Compound; Symmetry; Functional; Calculated band gap Eg [eV]; experiment
arsenic selenide (As2Se3); C2; HSE06; 1.1; As2Se3 (amorphous): optical gap 1.77 eV